Computed values

AlBNP [P3m1, No. 156] / HSE06@PBE / computed energy band gap 2.06 eV
CsCl-type PdMg [Pm-3m] / LDA / density of states within about 0.2 eV of the Fermi energy 0.427 states/eV per atom / ħω_p (directional average) 7.629 eV / mean ρ0 × λ over crystal directions 8.011 10⁻¹⁶ Ω m²
CuNi [P4/mmm, No. 123], at the lattice parameters of IrCu / PBE / density of states within about 0.2 eV of the Fermi energy 1.511 states/eV per atom / mean magnitude of the group velocity on the Fermi surface 2.307 10⁵ m/s / spin polarization ratio near the Fermi energy -69.20 % / largest single-site spin moment (m_max) 0.430 Bohr magnetons
cubic perovskite BRh3Y / PBEsol / VRH Poisson's ratio 0.294 / vL (polycrystal) 5.915 km/s / polycrystalline transverse sound velocity 3.197 km/s / ΘD (elastic) 437.7 K